Calculated properties

Q: What does optB88-vdW give for tetragonal V$_{2}$MnFe (110) (P4/mmm) (film thickness 8.0 Å) (remark: doubtful)?
A: The vacuum work function is 4.90 eV.